Crystal; Case; Method; Remark; Core-level O 1s binding-energy shift (relative to its element's mean in the defect-free film) [eV]
a-InGaZnO4 (low density, 5.53 g/cc); "O atom (neighbours Zn at 1.83 Å (which has 3 O), Ga at 1.84 Å (4 O), In at 2.15 Å (6 O); 3.07 Å from the defect) at an O vacancy (charge +2; the missing O was bonded to 1 Ga and 3 Zn; nearest metals Ga at 2.3 Å, Zn at 2.6 Å, Zn at 3.1 Å, Zn at 3.5 Å and Ga at 3.6 Å)"; r2SCAN ΔSCF; "not checked against measurements; a learned potential made the glass; without the cell's charged background, about 0.2 eV higher per unit of positive charge"; -0.17